DFT results

When SrCuSb [P6_3/mmc] (+2% strain applied along the [0001] axis) is calculated with GGA-PBE (remark: doubtful), the N(E) within ~0.2 eV of E_F is 0.099 states/eV per atom.

When Au3Cd [Pm-3m] (at 3 GPa) is calculated with AM05, the N(E) within ~0.2 eV of E_F is 0.305 states/eV per atom.

When PbAl2SnO6 [R32] is calculated with GGA-PBEsol, the N(E) within ~0.2 eV of E_F is 0.066 states/eV per atom.

When HfVO4 [R-3m] is calculated with GGA-PBEsol, the N(E) within ~0.2 eV of E_F is 0.488 states/eV per atom, the spin polarization ratio near the Fermi energy is 100 % and the maximum site-projected spin moment is 1.076 Bohr magnetons.

When HfWCoSi2 [I-4m2] ((001)-plane biaxial strain: +1.5%) is calculated with GGA-PBEsol, the N(E) within ~0.2 eV of E_F is 0.925 states/eV per atom, the spin polarization ratio near the Fermi energy is -35.75 %, the maximum site-projected spin moment is 0.591 Bohr magnetons, the strain energy E_s is 4.344 meV atom⁻¹ and the mean in-plane stress σ_∥ (positive = tensile) is 2.893 GPa.

We ran r2SCAN+D3(BJ) on GaBNSb [P-6m2] (pressure: 1 GPa) (remark: doubtful) and found that its N(E) within ~0.2 eV of E_F is 0.040 states/eV per atom.

We ran r²SCAN on ZrRuCo2Si4 [Pm] (pressure: 8 GPa) and found that its N(E) within ~0.2 eV of E_F is 0.443 states/eV per atom.

When Mn3Sn [P6_3/mmc] ((0001)-plane biaxial strain: +1.6%) is calculated with r²SCAN (remark: doubtful), the N(E) within ~0.2 eV of E_F is 0.916 states/eV per atom and the spin polarization ratio near the Fermi energy is -21.49 %.

When TiNbCuAl5 [P4/mmm] ((001)-plane biaxial strain: -1%) is calculated with r²SCAN, the N(E) within ~0.2 eV of E_F is 0.632 states/eV per atom, the strain energy E_s is 2.793 meV atom⁻¹ and the mean in-plane stress σ_∥ (positive = tensile) is -3.026 GPa.

When NaCu4Se3 [P4/mmm] is calculated with GGA-PBEsol, the N(E) within ~0.2 eV of E_F is 0.353 states/eV per atom, the C11 is 77.42 GPa, the C12 is 29.53 GPa, the C13 is 46.17 GPa, the C33 is 70.55 GPa and the C44 is -2.35 GPa.

When In5Sn [R32] ((0001)-plane biaxial strain: +1%) is calculated with DFT-LDA (remark: doubtful: the k-mesh, or the interpolation on it, may be too coarse), the N(E) within ~0.2 eV of E_F is 0.484 states/eV per atom.

We ran r²SCAN on Fe [Fm-3m] (remark: doubtful) and found that its N(E) within ~0.2 eV of E_F is 1.567 states/eV per atom, its mean carrier speed at the Fermi energy is 3.830 10⁵ m/s, its Hill shear modulus is 190.1 GPa, its polycrystalline Young's modulus (Hill) is 475.7 GPa, its C11 is 463.0 GPa and its C12 is 246.4 GPa. Measurements on Fe (Im-3m) find a Young's modulus of 210 GPa (welded). Measurements on Fe (α bcc, Im-3m) find a shear modulus of 82 GPa.